DFT results

An O atom (bonded to 1 In and 2 Ga at 1.88 to 2.12 Å) in amorphous InGaZnO4 with a low mass density of 5.53 g cm⁻³ (defect-free, quenched sample 6) was studied in HSE06 on r2SCAN geometries (remark: such values missed their lab check; a learned potential made the glass), where its quadrupole coupling C_Q of ¹⁷O equals 5.59 MHz.
Within r2SCAN+rVV10, polar orthorhombic (Pca21) Hf0.5Zr0.5O2 with Sb on 6.25% of the cation sites and compensating vacancies on 1.56% of the O sites (stress-free, one quasi-random Hf15Zr15Sb2O63 cell, single domain, axis 1 the long one and 3 along the polarization as counted from fluorite) (remark: not checked against measurements) is found to have a piezoelectric constant d33 of -2.0 pm/V, a piezoelectric constant d31 of -2.8 pm/V, a piezoelectric constant d32 of -2.3 pm/V, a piezoelectric constant d15 of -3.3 pm/V, a piezoelectric constant d24 of 7.4 pm/V and a piezoelectric constant d33,f of a clamped film (along c) of -3.63 pm/V.
the reaction CH2CH2I* → CH2CHI* + H* on Cu(111) was studied in harmonic transition-state theory on r2SCAN+rVV10//rev-vdW-DF2 (remark: the same calculation in rev-vdW-DF2 missed its lab check on barriers; only an estimate, as no saddle converged; a reactant or product has no intact minimum), where its log10 of the backward rate constant in s⁻¹ (300 °C, per site at unit coverages) equals 6.8.
Within r2SCAN+rVV10, a 6-atom Rh cluster on bare TiC(100) (lowest form found, unreacted with the surface) (remark: this method missed its lab check; a larger cell may hold a lower, longer shape; rests on an intact structure that is metastable against reacting with the surface; the program warned about an electronic state) is found to have an energy to detach one atom as an isolated adatom of 1.31 eV, an energy to split into adsorbed clusters of 4 and 2 atoms of 1.39 eV and an energy to split into adsorbed clusters of 3 and 3 atoms of 1.60 eV.
the reaction MoF2(OH)(g) + e⁻ → MoF(OH)⁺(g) + F⁻(g) + e⁻ was studied in CCSD(T)//ωB97X-D3(BJ) (remark: not checked against measurements), where its thermochemical threshold energy at 0 K equals 9.97 eV.
Within r2SCAN+rVV10, GaMe3 adsorbed on bare wurtzite ZnO(10-10) (coverage 0.75 per nm², intact) (remark: partly dissociated, with a bond stretched by over 18%) is found to have a net Bader charge on the adsorbate of 0.15 e and a vacuum level shift on adsorption of -0.10 eV.
Within r2SCAN with semicore states, an In atom (bonded to 5 O at 2.07 to 2.20 Å) in amorphous In-Ga-Zn oxide (In:Ga:Zn = 5:1:6) (defect-free, quenched sample 1) (remark: such values missed their lab check, which had only other elements; a learned potential made the glass) is found to have a quadrupole coupling C_Q of ¹¹⁵In of 204 MHz.
SiF3* → SiF2* + F* on Ni/Si-terminated NiSi(111) was studied in RPBE//rev-vdW-DF2 (remark: not checked against measurements), where its reaction energy (each species adsorbed separately) equals -0.23 eV.
the gas-phase dissociation AlH(OSiMe3) → Al(OSiMe3) + H was studied in r2SCAN-D4//ωB97X-D3(BJ) (remark: not checked against measurements), where its bond dissociation energy at 0 K equals 1.67 eV.
Within RPBE, W (tungsten) in Im-3m, cubic (in compression along [100], other stresses relaxed) is found to have a true compressive stress (at 0.8% compressive strain) of 3.33 GPa, a true compressive stress (at 2% compressive strain) of 8.46 GPa, a true compressive stress (at 4% compressive strain) of 17.5 GPa, a true compressive stress (at 6% compressive strain) of 27.0 GPa, a true compressive stress (at 8% compressive strain) of 36.7 GPa and a true compressive stress (at 10% compressive strain) of 43.9 GPa.
Within RPBE on r2SCAN+rVV10 geometries, single Bi atom on freestanding pristine monolayer 1T-HfSe2 (remark: not checked against measurements; may not be converged; assumes that the spin changes freely) is found to have a barrier to pass through the sheet from where it lands of 2.79 eV.
the gas-phase reaction NH2F → NHF + H was studied in PBE0-D3(BJ) (remark: not checked against measurements), where its bond dissociation enthalpy at 298 K equals 362.1 kJ/mol and its reaction entropy at 298 K and 1 bar equals 116 J/(mol K).